First-principles data

KSnSb [P63mc], temperature: 600, bands: hse06, doping: 19 by Boltzmann transport with scattering in proportion to the density of states (r2SCAN's bands fitted to HSE06's, with spin-orbit coupling) -> Seebeck coefficient with 10¹⁹ electrons per cm³ at 600 K, with scattering in proportion to the density of states -216 μV/K, Seebeck coefficient with 10¹⁹ holes per cm³ at 600 K, with scattering in proportion to the density of states 206 μV/K
Al$_2$GeTe [I$\bar{4}$2d], temperature: 600, bands: hse06, doping: 19 by Boltzmann transport with scattering in proportion to the density of states (r2SCAN's bands fitted to HSE06's, with spin-orbit coupling) -> Seebeck coefficient with 10¹⁹ electrons per cm³ at 600 K, with scattering in proportion to the density of states -313 μV/K, Seebeck coefficient with 10¹⁹ holes per cm³ at 600 K, with scattering in proportion to the density of states 243 μV/K
SnGa$_4$Sb$_2$Te [I$\bar{4}$2m], temperature: 600, bands: hse06, doping: 19 by Boltzmann transport with scattering in proportion to the density of states (r2SCAN's bands fitted to HSE06's, with spin-orbit coupling) -> Seebeck coefficient with 10¹⁹ electrons per cm³ at 600 K, with scattering in proportion to the density of states -13 μV/K, Seebeck coefficient with 10¹⁹ holes per cm³ at 600 K, with scattering in proportion to the density of states 240 μV/K
SiTeS [P2$_1$/c], temperature: 600, bands: hse06, doping: 19 by Boltzmann transport with scattering in proportion to the density of states (r2SCAN's bands fitted to HSE06's, with spin-orbit coupling) -> Seebeck coefficient with 10¹⁹ electrons per cm³ at 600 K, with scattering in proportion to the density of states -421 μV/K, Seebeck coefficient with 10¹⁹ holes per cm³ at 600 K, with scattering in proportion to the density of states 534 μV/K
ZrSr$_4$N$_4$ [P$\bar{1}$], temperature: 600, bands: hse06, doping: 19 by Boltzmann transport with scattering in proportion to the density of states (r2SCAN's bands fitted to HSE06's, with spin-orbit coupling) -> Seebeck coefficient with 10¹⁹ electrons per cm³ at 600 K, with scattering in proportion to the density of states -217 μV/K, Seebeck coefficient with 10¹⁹ holes per cm³ at 600 K, with scattering in proportion to the density of states 433 μV/K
Sn$_2$BeMgP$_4$ [I$\bar{4}$], temperature: 600, bands: hse06, doping: 19 by Boltzmann transport with scattering in proportion to the density of states (r2SCAN's bands fitted to HSE06's, with spin-orbit coupling) -> Seebeck coefficient with 10¹⁹ electrons per cm³ at 600 K, with scattering in proportion to the density of states -274 μV/K, Seebeck coefficient with 10¹⁹ holes per cm³ at 600 K, with scattering in proportion to the density of states 320 μV/K
Cu$_3$RbSe$_2$ [P$\bar{3}$m1], temperature: 600, bands: hse06, doping: 19 by Boltzmann transport with scattering in proportion to the density of states (r2SCAN's bands fitted to HSE06's, with spin-orbit coupling) -> Seebeck coefficient with 10¹⁹ electrons per cm³ at 600 K, with scattering in proportion to the density of states -282 μV/K, Seebeck coefficient with 10¹⁹ holes per cm³ at 600 K, with scattering in proportion to the density of states 321 μV/K
SnGeSe2 [Pmc21], temperature: 600, bands: hse06, doping: 19 by Boltzmann transport with scattering in proportion to the density of states (r2SCAN's bands fitted to HSE06's, with spin-orbit coupling) -> Seebeck coefficient with 10¹⁹ electrons per cm³ at 600 K, with scattering in proportion to the density of states -296 μV/K, Seebeck coefficient with 10¹⁹ holes per cm³ at 600 K, with scattering in proportion to the density of states 314 μV/K